Q: What does RPBE//r2SCAN+rVV10 give for the etch step *MoCl2 + *Cl → MoCl3(g) (the Mo is an adatom, and takes Cl from the terrace) on Mo(110) bearing 3.6 terrace Cl per nm² (cell area 1.12 nm²) (remark: not checked against measurements)?
A: The reaction energy (to the adsorbed product in its lowest form found) is 1.09 eV.

Task: estimate the r2SCAN+rVV10 result for the reaction BuSH → SBu* + H* (by S-H scission; BuSH = butanethiol) on clean Ru(0001) surface (supercell area of 1.01 nm²) (remark: not checked against measurements).
Answer: reaction energy (from the separated reactants to the adsorbed products) -3.55 eV